Simulation summary

a fit to the RPA's screening (on r2SCAN's bands) gives tetragonal magnesium cyanamide (I-42d, No. 122) a screening parameter μ of 1.53 Å⁻¹.

a fit to the RPA's screening (on r2SCAN's bands) gives Sr2BiScO6 (P21/c) a screening parameter μ of 1.39 Å⁻¹.

a fit to the RPA's screening (on r2SCAN's bands) gives Ca4Bi2O (I4/mmm) a screening parameter μ of 1.18 Å⁻¹.

a fit to the RPA's screening (on r2SCAN's bands) predicts that hexagonal Al3TaW3N8 (aluminum tantalum tungsten nitride) (P6_3/mmc, No. 194) has a screening parameter μ of 1.50 Å⁻¹.

a fit to the RPA's screening (on r2SCAN's bands) predicts that monoclinic CaCu2ZrO4 (calcium copper zirconium oxide) (P2/c, No. 13) has a screening parameter μ of 1.33 Å⁻¹.

a fit to the RPA's screening (on r2SCAN's bands) predicts that tetragonal RaWS4 (radium tungsten sulfide) (I4_1/acd, No. 142) has a screening parameter μ of 1.18 Å⁻¹.

a fit to the RPA's screening (on r2SCAN's bands) predicts that orthorhombic CdInAsTe (Pmn2_1, No. 31) has a screening parameter μ of 1.13 Å⁻¹.

a fit to the RPA's screening (on r2SCAN's bands) predicts that tetragonal zinc tin phosphide (P-4m2, No. 115) has a screening parameter μ of 1.23 Å⁻¹.

a fit to the RPA's screening (on r2SCAN's bands) predicts that Hg3ZnS4 (P-43m) has a screening parameter μ of 1.22 Å⁻¹.

a fit to the RPA's screening (on r2SCAN's bands) gives CsAgHfSe2S (Pnma) a screening parameter μ of 1.23 Å⁻¹.

a fit to the RPA's screening (on r2SCAN's bands) gives orthorhombic Na2PdSe2 (sodium palladium selenide) (Cmc2_1, No. 36) a screening parameter μ of 1.16 Å⁻¹.

a fit to the RPA's screening (on r2SCAN's bands) predicts that tetragonal Zn2Sn5P8 (zinc tin phosphide) (P-42m, No. 111) has a screening parameter μ of 1.21 Å⁻¹.